Calculated properties

formula  symmetry  theory  separation of the two highest valence bands in the VBM spin channel [eV]
orthorhombic Mn2O4H  Pmc21  r²SCAN+U  0.43
rhombohedral Rh3MnNa3S8  R-3m  DFT (r2SCAN)  0.00
Na4AgVCl8  Cmmm  r²SCAN+U+rVV10  0.02
monoclinic TiMn2Tl2Se4  C2/m  DFT (r2SCAN)  0.12